r2SCAN ΔSCF on r2SCAN+rVV10 geometries gives a surface Pt atom (bonded to 9 Pt, and to 2 Si of the adsorbate; 0.2 Å above the adsorbate-free surface's top heavy atom) beside reacted Si2H6 (split into 2 × SiH (on Pt) and 4 × H (on Pt)) on bare Pt(111) (coverage 0.94 per nm²) (remark: its lab check passed, but had no case like this; other products may be lower) a core-level Pt 4f7/2 binding energy (from the Fermi level, calibrated to one measured line) of 72.07 eV, a core-level Pt 4f7/2 binding-energy shift (relative to the substrate's own line) of 1.01 eV, an initial-state part of the Pt 4f7/2 shift (relative to the substrate's own line) of 0.47 eV and a final-state (screening) part of the Pt 4f7/2 shift (relative to the substrate's own line) of 0.54 eV.
harmonic transition-state theory on optB88-vdW//rev-vdW-DF2 predicts that the reaction N2O* → NO* + N* on Ru(0001) precovered with 9.8 O per nm² (1.02 nm² cell) (remark: the same calculation in rev-vdW-DF2 missed its lab check on clean surfaces' barriers; the barrier may be too high, as the path starts above the reactants' lowest state) has a log10 of the forward rate constant in s⁻¹ (200 °C) of 3.3, a log10 of the forward rate constant in s⁻¹ (300 °C) of 4.8, a log10 of the forward rate constant in s⁻¹ (400 °C) of 5.9, a log10 of the backward rate constant in s⁻¹ (300 °C, per site at unit coverages) of -2.1 and a log10 of the reaction probability per collision from the gas (300 °C, if the layer doesn't block it) of -4.7.
LAK + Landauer transport predicts that the Ti_Si substitutional defect at the (101) twin boundary of MnP-type NiSi (0.99 solute atoms per nm²) (remark: the same calculation in r2SCAN missed its lab check on pure metals' clean boundaries; a lower structure may exist; may not be converged) has a specific resistance added to the clean boundary's of 0.48 fΩ m², a specific resistance of 2.23 fΩ m², a mean electron reflection probability of 57.9 % and a Landauer conductance per area of 0.2600 ×10¹⁵ S/m².
r2SCAN + harmonic transition-state theory predicts that interstitial oxygen (Oᵢ) diffusion in hexagonal tungsten carbide (WC) (space group P6̄m2, No. 187) (in the fastest direction, nearly isotropic, under 1 bar of O2, as if the solution stayed dilute and no compound formed) (remark: not checked against measurements; a lower path may have been missed) has a log10 of the permeability in atoms/(m s) (100 °C) of -48.7, a log10 of the permeability in atoms/(m s) (400 °C) of -18.9 and a log10 of the permeability in atoms/(m s) (800 °C) of -5.0.